## substitutional As at a site 0.3 Å below the Ru(10$\bar{1}$1) surface
rev-vdW-DF2 results
z(As) − z(top atoms of clean surface): -0.10 angstrom
off-site displacement of As: 0.19 angstrom
nearest As–Ru separation: 2.65 angstrom
atoms-in-molecules (AIM) charge of arsenic: -0.14 e
maximum relaxation distance of any host atom: 0.06 angstrom